According to r2SCAN+rVV10, the reaction Zr(CH3)3* + F* → Zr vacancy + ZrF(CH3)3(g) at a top Zr atom (originally bonded to 6 F) on β-ZrF4 (-111) surface (1.80 nm² surface cell) (remark: not checked against measurements) has a desorption energy of the volatile etch product of 2.00 eV.
At the r2SCAN+rVV10 level, the reaction Hf(Me2amd)* + 3 F* → HfF3(Me2amd)(g) (Me2amd = N,N'-dimethylacetamidinate) at the added Hf atom (originally bonded to 6 F) on HfF4(100) with a single extra HfF4 formula unit (1.52 nm² surface cell) (remark: not checked against measurements) shows a desorption energy of the volatile etch product of 2.92 eV.
At the RPBE//r2SCAN+rVV10 level, the reaction Zn(hfac)2* → Zn vacancy + Zn(hfac)2(g) at a top Zn atom (originally bonded to 5 F) on (110) ZnF2 (1.65 nm² surface cell) (remark: not checked against measurements; a state may be metastable; a structure isn't fully relaxed) shows a desorption energy of the volatile etch product of -1.79 eV.
At the rev-vdW-DF2//r2SCAN+rVV10 level, the reaction Al(NMe2)2* + F* → Al vacancy + AlF(NMe2)2(g) at a top Al atom (originally bonded to 5 F) on amorphous-phase AlF3 (1.39 nm² surface cell) (remark: not checked against measurements; one site of one small amorphous model) shows a desorption energy of the volatile etch product of 3.97 eV.